DFT results

Fe5Ge3 (Im-3m) / PBEsol / volume per atom 11.3 Å3/atom
CdHg2Zn2Te5 (R3m), (010) surface, 6.7 Å film / PBEsol / ionization potential (IP) 5.11 eV
Ru2Al3 (I4/mmm), Li substituting for Ru, 1 in 18 / r²SCAN / substitutional energy 1.44 eV
2H-carborundum, Rh-on-Si substitution (Rh_Si), 1 in 36 / PBEsol / calculated E_LUMO − E_HOMO 0.000 eV
KNa₂Sb(110) surface (No. 225), 10.9 Å film / rev-vdW-DF2 (remark: doubtful: it includes the strain energy of another functional's geometry) / E_surf 0.42 J/m2
SnSi4 (I-4m2), Co substituting for Si (site 3 of 5), 12.5% Co / r²SCAN / lattice parameter a 3.955 Å / cell length c 27.97 Å / avg. dopant–NN distance (4 neighbors) 2.332 Å / change in average atomic volume -3.648 %
A15 Nb₃Te, Cd-on-Nb substitution (Cd_Nb), 1 in 24 / PET-OMat-S (machine-learned potential) / substitutional energy 1.76 eV
Mg₅Hf₃(110) surface (No. 123), 11.0 Å film / PBEsol / E_surf 1.23 J/m2